compound & symmetry & case & method & average DOS within approximately ±0.4 eV of the Fermi level [states/eV per atom] \\
\hline
Ti$_3$TaAl$_4$ & C2/m & neutral interstitial hydrogen atom (H$_{i}$), 32-site supercell & optB88-vdW & 0.702 \\